Crystal	Case	Theory	Remark	Emission width at 0 K (hole capture at charge -1) [eV]
baddeleyite-type hafnium dioxide	nitrogen incorporated on the oxygen sublattice (N_O), 3-fold Hf-coordinated O site, mean distance 2.08 Å, total magnetic moment 1 μB for q = 0 and 0 μB for q = -1, metastable configuration for q = -1	DD-r²SCAN	one charge is never the lowest (negative U); the host also self-traps holes; such values missed their lab check	0.54